DFT results

crystal; space group; system; theory; result; experiment
silver mercury sulfide Ag48HgS23; Amm2, #38; (001) surface; r2SCAN meta-GGA; surface formation energy 0.27 J m-2; -
Rb2BaSi2Te2O12; R-3, #148; -; r²SCAN+rVV10; cell volume per atom 14.2 A^3/atom; -
lead mercury sulfide PbHgS2; R-3m, #166; (01-15) surface; r²SCAN+rVV10; surface formation energy 0.46 J m-2; -
Ru4Ir6Sb11Te9; P1; (001) surface, slab: large; RPBE; "RPBE adsorption energy of OH 0.81 eV; RPBE adsorption energy of OOH 3.84 eV; E_ads(OH) − E_ads(OOH) (RPBE) -3.02 eV"; -
Y2Bi12ScIrO24; R-3, #148; -; r2SCAN meta-GGA; bulk elastic modulus 68 GPa; -
intermetallic Mg2MnNi2Cu; Cmcm, #63; -; r2SCAN meta-GGA; calculated E_gap 0.00 eV; -
lithium hafnium oxide Li2HfO3; C2/c, #15; -; r2SCAN meta-GGA; "shear elastic modulus 69 GPa; Young's modulus 173 GPa"; -
ZrWTeO8; C2; -; r2SCAN meta-GGA; "shear elastic modulus 46 GPa; Young's modulus 116 GPa"; -
Hg2InGa2AlS8; C2, #5; -; HSE06+D3; formation energy from the elements -0.72 eV per atom; -
nickel gallium germanide Ni3Ga2Ge; P6/mmm, #191; C_i; r2SCAN meta-GGA; "binding energy (BE) of one additional C atom -2.86 eV; ΔV_rel(C_i) 4.4 Å^3; change in the cell's net magnetic moment due to a single carbon interstitial 0.00 μ_B"; -
thorium titanium oxide ThTi2O6; P-31m, #162; -; r2SCAN meta-GGA; formation energy from the elements -3.60 eV per atom; ThTi2O6 (brannerite, C2/m): formation enthalpy = -3095 kJ/mol (drop solution calorimetry)
LiCa2IBr2ClF; P-1, #2; -; r²SCAN+rVV10; bulk elastic modulus 18 GPa; -
BeS; Pc; (010) surface; r2SCAN meta-GGA; valence band maximum below the vacuum level 5.50 eV; -
(001)-oriented Cu4SnSiTe6 surface; P1, #1; -; r²SCAN+rVV10; surface formation energy 0.41 J m-2; -
Ba3BiO; Pm-3m; -; r²SCAN+rVV10; magnetic moment per atom 0.00 Bohr magnetons per atom; -
TlV4S8; R3m; -; r2SCAN meta-GGA; cell volume per atom 23.3 A^3/atom; -